Computed values

Mg8Ir2Sn (Immm) / r2SCAN meta-GGA / interband part of Im ε(ω) at a photon energy of 3 eV 12 / interband part of Im ε(ω) at a photon energy of 5 eV 5.8